r²SCAN + defect scattering theory gives a Cl_{Si} center in tetragonal pentamolybdenum trisilicide (Mo₅Si₃) (I4/mcm) (Si 4a site) (remark: not checked against measurements; may not be converged with the cell's size; another form has nearly the same energy) an isotropic average of the dilute-limit defect resistivity per at.% of 14.2 μΩ cm per at.%, a specific residual resistivity along the a axis (dilute limit) of 12.1 μΩ cm per at.% and a specific residual resistivity along the c axis (dilute limit) of 18.5 μΩ cm per at.%.
HSE06 on r²SCAN geometries gives an O atom (bonded to 2 Ga and 2 Zn; to 1 In, 1 Ga and 1 Zn without the defect; 3.38 Å from the defect) at interstitial H (charge -1; as a hydroxyl; nearest metals Zn at 2.4 Å, Zn at 2.4 Å, Zn at 2.5 Å, In at 2.7 Å and Ga at 2.8 Å) in am-InGaZnO₄ (remark: such values missed their lab check; a learned potential made the glass; metals trap two of the electrons, and in HSE06 such forms are almost never as stable as charge +1; includes a lasting rearrangement of the glass) a ¹⁷O NMR quadrupolar coupling parameter C_Q of -4.40 MHz.
r²SCAN + Landauer transport predicts that the hcp Ru(0001) / ~10 Å melt-quenched Ta₃SiN₂ / hcp Ru(0001) junction (best of 3 small samples by total energy, bottom/middle/top order, close-packed rows ∥ close-packed rows) (remark: this method missed its lab check on sharp joins of pure metals; a learned potential made the glass) has a specific resistance (resistance × area) of 3.42 fΩ m², an average reflection probability R of 85.3 % and a Landauer conductance per unit cross-sectional area of 0.2492 ×10¹⁵ S/m².
LDA predicts that rutile TiO2 with 1 V for Ti and 1 N for O in 8 formula units (lowest arrangement found, stress-free, space group Cm, the ideal rutile cell's axes a ≤ b) (remark: not checked against measurements; the cell is polar, so this may be a frozen ferroelectric's response; undoped rutile TiO2 comes out much too soft; includes local shifts around the defects) has an ionic polarization calculated from formal charges of 18.6 μC cm⁻².
GGA-PBEsol predicts that the hcp Ru(0001) / 7 B atoms per nm² / hcp Ru(0001) junction (listed from the bottom up, close-packed rows parallel) (remark: the same calculation in r2SCAN missed its lab check; an idealized interface) has a work of separation along the weakest cleavage plane of 5.54 J/m2.
ωB97X-D3(BJ) gives gaseous SiHMe (name: hydrido(methyl)silicon) a ZPVE of 1.146 eV, a smallest harmonic wavenumber of 145 cm^-1 and a maximum harmonic vibrational wavenumber of 3148 cm^-1.
RPBE on rescaled r²SCAN geometries gives an isolated 1.09 nm thick (112) slab of tetragonal niobium monophosphide (NbP) (I4₁md) (10 atomic layers thick, inequivalent surfaces, Nb termination on top, current in the [11̄0] direction at 300 K) (remark: not checked against measurements; functionals differ widely on its moments) a Sharvin conductance per width G_Sh/W at a Fermi-level offset of -0.2 eV of 3.13 G₀/nm, a Sharvin conductance per width G_Sh/W at a Fermi-level offset of -0.1 eV of 3.14 G₀/nm, a Sharvin conductance per width G_Sh/W at a Fermi-level offset of +0.1 eV of 3.48 G₀/nm and a Sharvin conductance per width G_Sh/W at a Fermi-level offset of +0.2 eV of 3.64 G₀/nm.
HSE gives orthorhombic Ca₄Ni₄Ge₃ (Cmcm) (r²SCAN geometry, a < b < c setting) an a-axis ρ₀λ figure of merit in the constant-mean-free-path approximation of 10.8 ×10⁻¹⁶ Ω m², a product of bulk resistivity and electron mean free path for current along b, with constant mean free path of 148 ×10⁻¹⁶ Ω m², a resistivity–mean free path product for transport along c, constant-λ approximation of 28.3 ×10⁻¹⁶ Ω m² and a ρ·λ (constant-MFP model, with ρ taken as 3/Tr σ) of 22.2 ×10⁻¹⁶ Ω m².
r²SCAN ΔSCF gives O on S's site next to P on S's site in 2H-MoS2 (P63/mmc) (2H polytype, at the measured lattice, charge -1, atom: P with 3 Mo at 2.44 Å and 1 O at 2.81 Å, part of the defect) (remark: such values missed their lab check, which had only other elements) a P 2p core-level binding energy shift relative to substitutional P on the S site in charge state -1 of 0.00 eV, an initial-state term of ΔE_B(P 2p) (reference: P on the S site, defect charge -1) of 0.01 eV and a P 2p XPS shift due to final-state effects (referenced to phosphorus substituting for sulfur in the -1 charge state) of -0.01 eV.
LDA gives polar orthorhombic (Pca21) Hf0.5Zr0.5O2 with Ti on 12.5% of the cation sites ((001) film at +2% biaxial strain, one quasi-random Hf14Zr14Ti4O64 cell) (remark: not checked against measurements) an average low-frequency dielectric constant at constant strain of 29.8, an out-of-plane static dielectric constant at fixed strain of 30.8, an ε_∞ (mean) of 5.59, a static relative permittivity ε_r along the long axis a at constant strain of 24.1, an ε_22(0), electronic plus ionic, at fixed strain of 34.6 and a polar-axis (c) static dielectric constant, strain-clamped of 30.8.
transition-state theory on r²SCAN+rVV10 predicts that the reaction [C5H7O2]* + Ru(tmm)(CO)3 → [C5H7O2]Ru(tmm)(CO)2* + CO (Ru(tmm)(CO)3 = tricarbonyl(trimethylenemethane)ruthenium) at a full inhibitor layer of acetylacetone (enol) (bound by Hacac + OH* → C5H7O2* + H2O; 2.8 per nm²) on Cu₂O(100) with bridging OH at an areal density of 5.6/nm², standing in for copper's native oxide (1.43 nm² periodic slab, gas held at 10 Pa) (remark: not checked against measurements; an unconfirmed saddle; the separated products may be too high; with estimated vibrations) has a lg(r_net / s⁻¹) per site, competing pathways excluded, T = 150 °C of -23.0, a lg(r_net / s⁻¹) per site, competing pathways excluded, T = 250 °C of -18.9 and a lg(r_net / s⁻¹) per site, competing pathways excluded, T = 350 °C of -16.0.
r²SCAN on HSE06 geometries predicts that F_{C}-N_{C} in 4H-carborundum (4H polytype, charge +1, spin 1/2, on the hexagonal site of C and the quasi-cubic site of C, about C1 symmetry, nucleus: Si with 3 C at 1.87 to 1.98 Å, 3.21 Å from the atom with the most spin) (remark: this charge is never the stable one; rough, as it's sensitive to the k-mesh; the isotropic part lacks core polarization) has an A_iso(²⁹Si) of -126 MHz and an A_dip(²⁹Si) (A∥ = A_iso + 2A_dip) of -11.1 MHz.
r²SCAN + Boltzmann transport with a constant mean free path predicts that MoNi3 (Pmmn) (r2SCAN structure, axes a < c < b) (remark: this method missed its lab check; a component's sign depends on the scattering that is assumed; so anisotropic that a polycrystal's value can lie far from the mean) has an ordinary Hall effect (OHE) coefficient in a weak a-axis magnetic field at 295 K (negative for electrons) of 0.521 ×10⁻¹⁰ m³/C, an ordinary Hall coefficient R_0 at 295 K in a weak field parallel to b (negative for electron-like carriers) of 1.61 ×10⁻¹⁰ m³/C, an ordinary Hall coefficient R_0 in the low-field limit (T = 295 K, H ∥ c, negative for electrons) of -0.069 ×10⁻¹⁰ m³/C and an ordinary Hall coefficient R_0 in the weak-field limit at 295 K, averaged over directions (negative for electron-like carriers) of 0.689 ×10⁻¹⁰ m³/C.
B2GP-PLYP-D3(BJ)//ωB97X-D3(BJ) predicts that gaseous RuF2(OH) (name: difluoro(hydroxo)ruthenium) (remark: not checked against measurements; a ground state's spin is unsure; not a one-electron transition, so may not be a spectrum's first strong band) has a VDE (anion) of 3.18 eV.
ωB97M-V//ωB97X-D3(BJ) predicts that the gas-phase dissociation Mo(CO)(PMe3) → Mo(CO) + PMe3 (remark: not checked against measurements) has a BDE at 0 K of 1.51 eV.
LAK ΔSCF on r²SCAN geometries predicts that an O atom (of a hydroxyl; neighbours In at 2.24 Å (which has 5 O), In at 2.31 Å (6 O), In at 2.44 Å (5 O); H at 0.972 Å; 0.97 Å from the defect) at interstitial H (charge -1; as a hydroxyl; nearest metals In at 2.6 Å, In at 2.7 Å, In at 2.7 Å, In at 3.2 Å and In at 3.2 Å) in am-In₂O₃ (remark: a learned potential made the glass; it may ionize in a larger cell; metals trap two of the electrons, and in HSE06 such forms are almost never as stable as charge +1; includes a lasting rearrangement of the glass; without the cell's charged background, about 0.2 eV higher per unit of positive charge) has an O 1s core-level binding energy shift relative to the O average in the defect-free film of 1.82 eV.
r²SCAN + a Boltzmann size-effect model gives tetragonal ditantalum silicide (Ta₂Si) (I4/mcm) (J ⟂ [001] within the (100) surface plane, single crystal, Fuchs-Sondheimer-type diffuse surfaces with p = 0) (remark: not checked against measurements; its bulk resistivity comes from a calculation that missed its lab check) a resistivity of a 5 nm wide square wire at 295 K of 77.6 μΩ cm, a resistivity of a 10 nm wide square wire at 295 K of 60.2 μΩ cm and a resistivity of a 20 nm wide square wire at 295 K of 51.3 μΩ cm.
r²SCAN gives Ni replacing Al at the coincidence heterointerface of NiAl(110) and the Ta-terminated (0001) face of WC-prototype TaN (interface supercell with 13:20 surface cells, twist 16.1°, TaN strain components 1.5% and -0.6%, 1 antisite atom per 1.51 nm²) (remark: not checked against measurements; an idealized interface, with no sites tried inside the TaN) a ΔE_seg for the lowest-energy segregation site, bulk NiAl substitutional reference (negative = attractive) of -0.89 eV.
PBEsol on r²SCAN geometries predicts that S substituting for Mo at the unstable stacking fault for 1/2[111̄] slip on (112) in cubic molybdenum (Mo) (Im3̄m) (remark: not checked against measurements) has an E_seg at the site nearest the fault plane, negative for binding of -1.465 eV.
r²SCAN+rVV10 gives a polar o-phase (Pca21) ZrO₂ (010) film with 2 layers of metal ions and vacuum on both sides (polar along c, both faces bare) (remark: not checked against measurements; the film left that phase as it relaxed, and what it became depends on the search; the k-mesh can miss a band edge) a two-surface average ionization energy (IE) of 7.46 eV, an EA (average of both surfaces) of 3.02 eV and a theoretical VBM–CBM gap (counting any surface states) of 4.4 eV.
harmonic transition-state theory on r²SCAN+rVV10//rev-vdW-DF2 gives the reaction Rh(EtCp)(chd)* → Rh(cyclo[CH2CHCHCHCHCH])(EtCp)* + H* on Rh(211) (chd: 1,3-cyclohexadiene) (remark: the same calculation in rev-vdW-DF2 missed its lab check on barriers; the slab's lower magnetic state isn't used; further bonds break past the saddle) a log10 of the rate constant of the forward reaction in s⁻¹ at 200 °C of 8.7, a log10 of the rate constant of the forward reaction in s⁻¹ at 300 °C of 9.5, a log10 of the rate constant of the forward reaction in s⁻¹ at 400 °C of 10.1 and a reactive sticking coefficient at 300 °C (log10) of 0.0.
HSE06 on r²SCAN geometries gives a Zn atom (with a share of the trapped electrons; neighbours O at 1.93, 2.00 and 2.07 Å; nearest metal Ga at 2.33 Å; 2.52 Å from the defect) at interstitial H (charge -1; as a hydroxyl; nearest metals Ga at 2.5 Å, Zn at 2.5 Å, Ga at 2.6 Å, In at 3.0 Å and Zn at 3.4 Å) in amorphous In-Ga-Zn oxide (In:Ga:Zn = 1:3:2) (remark: such values missed their lab check; a learned potential made the glass; metals trap two of the electrons, and in HSE06 such forms are almost never as stable as charge +1) an electric quadrupole interaction constant C_Q(⁶⁷Zn) of -19.4 MHz and an asymmetry parameter of the nuclear quadrupole interaction of 0.76.
r²SCAN gives an O atom (bonded to 2 In and 1 Zn; 3.92 Å from the defect) at interstitial H (charge +1; as a hydroxyl; nearest metals Zn at 2.3 Å, Zn at 2.4 Å, Zn at 2.5 Å, Zn at 2.6 Å and In at 2.7 Å) in amorphous In-Ga-Zn oxide (In:Ga:Zn = 1:1:4) (remark: such values missed their lab check; a learned potential made the glass) a ¹⁷O NMR quadrupolar coupling parameter C_Q of 6.04 MHz and an asymmetry parameter of the nuclear quadrupole interaction of 0.52.
PBE0-D3(BJ)//ωB97X-D3(BJ) predicts that gaseous AlMe2 (name: dimethylaluminium) (remark: not checked against measurements) has a vertical IP of 7.05 eV, a vertical electron affinity EA_v of 0.50 eV, an adiabatic electron affinity (AEA) of 0.77 eV and a VDE (anion) of 1.00 eV.
PBE0-D3(BJ)//ωB97X-D3(BJ) predicts that dissociative ionization of gaseous Ru(CO)₄(PF₃) by electron impact to give Ru(CO)₃(PF₃) + CO⁺ + 2 e⁻ (remark: not checked against measurements) has a 0 K thermochemical threshold energy of 15.55 eV.
ωB97M-V/SMD//B3LYP-D4 predicts that the cleavage of the Si–Si bond in the Si cluster model SiH₂(OH)-Si(OH)₃ by aqueous OH⁻ (explicit solvation by 3 further H2O, 1 mol dm⁻³ etchant, by an associative mechanism) (remark: this method missed its lab check) has a ΔE_el(separated reactants → reactant complex) of -100.6 kJ mol⁻¹, an electronic energy of TS1 (Si–O bond formation and 2 H transfers) relative to the separated reactants of -50.2 kJ mol⁻¹, an electronic energy ΔE of the first intermediate (an adduct) with the separated reactants as zero of -81.5 kJ mol⁻¹, a second-transition-state electronic energy ΔE measured from the isolated reactants (Si–Si bond scission) of -45.1 kJ mol⁻¹, an electronic energy ΔE of intermediate 2 (after bond scission, with a new group bound to the centre) referenced to the free reactants of -79.2 kJ mol⁻¹ and a TS3 electronic energy (H transfer, vs. free reactants) of -66.4 kJ mol⁻¹.
transition-state theory on ωB97M-V//PBE0-D3(BJ) predicts that the gas-phase reaction Sr(OEt)2 → Sr(OH)(OEt) + C2H4 (remark: not checked against measurements) has a log10[k∞(200 °C)/s⁻¹] of -15.0, a log10[k∞(300 °C)/s⁻¹] of -10.1 and a log10[k∞(400 °C)/s⁻¹] of -6.6.
ωB97M-V//r²SCAN+rVV10 predicts that the reaction AlMe3 → AlMe2* + Me* (AlMe3 = trimethylaluminium) at a full inhibitor layer of aniline (bound by aniline + OH* → C6H6N* + H2O; 4.5 per nm²) on amorphous Al2O3 with 7.2 OH per nm² (1.11 nm² cell) (remark: not checked against measurements; in the adsorbed product the ligand only bridges to the surface; one patch of a glass that a learned potential made; the slab has a lower form) has a reaction energy from the separated reactants to the adsorbed products of 1.11 eV.
r²SCAN + Boltzmann transport with a constant mean free path predicts that CsCl-type LuMg (cell and coordinates from the r²SCAN meta-GGA) (remark: this method missed its lab check; the mean Hall coefficient's sign depends on the scattering that is assumed; the bands' parts of the mean Hall coefficient nearly cancel, so unequal scattering could change even its sign) has an ordinary Hall coefficient for ω_cτ ≪ 1 at 295 K (R_H < 0 for electrons) of 0.431 ×10⁻¹⁰ m³/C.
r²SCAN+rVV10 gives monoclinic (P21/c) HfO2 with Si on 6.25% of the cation sites (clamped to the polar phase's (111) plane at -1% biaxial strain, in its own lowest orientation, one quasi-random Hf30Si2O64 cell) (remark: the monoclinic phase is strongly distorted) a volume/cation of 34.23 Å³ and an average in-plane stress (positive = tensile, negative = compressive) of 0.8 GPa.
a collision-limit estimate on CCSD(T)//PBE0-D3(BJ) gives the gas-phase reaction VH4 → VH3 + H (remark: not checked against measurements; a large T1 diagnostic) a log10 of an upper bound on the high-pressure rate constant in s⁻¹ at 200 °C of -3.2, a log10 of an upper bound on the high-pressure rate constant in s⁻¹ at 300 °C of 0.1 and a log10 of an upper bound on the high-pressure rate constant in s⁻¹ at 400 °C of 2.5.
PBEsol ΔSCF on r²SCAN+rVV10 geometries gives a surface Ge atom (bonded to 3 Ge, and to Cl of the adsorbate; 0.6 Å below the adsorbate-free surface's top heavy atom; one of 2 alike) beside the adsorbed product of the step HfCl4 → HfCl3* + Cl* on clean Ge(100)-p(2×2) surface with asymmetric dimers (surface concentration Γ = 0.78 nm⁻²) (remark: its lab check passed, but had no case like this; a 3p hole stands in for the 3d one; the product may have lower forms) a Ge 3d5/2 core-electron binding energy (CEBE) from the adsorbate-free substrate's vacuum level on a scale anchored to one measured line of 34.12 eV and a Ge 3d5/2 binding energy shift relative to the substrate peak of 0.29 eV.